Calculated properties

According to DFT-PBE, tetragonal Pt$_{6}$SbAs (P4/nmm) (superlattice with 2/2 periodicity) has a crystal density of 16.93 g cm⁻³, a mean distance to the closest neighbouring atom of 2.753 Å, a cell length a of 3.959 Å, a unit-cell parameter c of 17.11 Å, a mean interatomic distance between antimony and its 12 nearest neighbouring atoms of 2.905 Å and a mean interatomic distance between arsenic and its 12 nearest neighbouring atoms of 2.878 Å.
According to rev-vdW-DF2, monoclinic Sn$_{2}$Ge$_{2}$SSe$_{3}$ (Pm) (superlattice with 4/4 periodicity) (remark: doubtful: the k-points may have missed a band edge, or a crossing of bands) has an electron effective mass m* of 0.23 m_0.
According to DFT-PBEsol, cubic Li$_{2}$AgBi (F$\bar{4}$3m) has an E$_{form}$ of -0.38 eV atom⁻¹.
According to PBE+SOC, cubic NbW (Pm$\bar{3}$m) (superlattice with 1/1 periodicity) has a volume per atom of 17.0 Å^3/atom.
At the DFT-PBEsol level, monoclinic RbAgY$_{2}$F$_{8}$ (P2$_{1}$/m) (superlattice with 2/2 periodicity) shows an electron effective mass m* of 0.87 m_0.
At the DFT (LDA) level, monoclinic Pt$_{2}$NiPdGe$_{4}$ (P2$_{1}$) (superlattice with 2/2 periodicity) shows a volume per atom of 15.2 Å^3/atom.
At the GFN1-xTB (tight binding) level, monoclinic Al$_{3}$P$_{2}$As (Cm) shows a transverse elastic wave velocity in the polycrystal of 3.502 km s⁻¹ and a Θ$_{D}$ (elastic) of 418.5 K.
At the r2SCAN+D3(BJ) level, an atomically thin sheet of Al$_{2}$GeI$_{2}$ (bilayer, parallel stacking, I over I) shows a density of states within about 0.2 eV of the Fermi energy of 0.185 states/eV per atom.